Simulation summary

Calculations on Zr7TiCo4 (Imma) (dopants on mutually distant sites) with EAM (force field) (remark: doubtful: it relaxed to a cell whose proportions differ from the given one's by over 8%) yield a pair interaction energy (negative = attractive) of 0.018 eV. With DFT (r2SCAN), we obtain for the (100) surface of Ba4Sr3Ca2 (C2/m) (9.0 Å film) a mean distance to the closest neighbouring atom of 3.955 Å, a geometric slab thickness excluding atomic radii of 7.994 Å and a separation of the closest pair of atoms of 3.545 Å.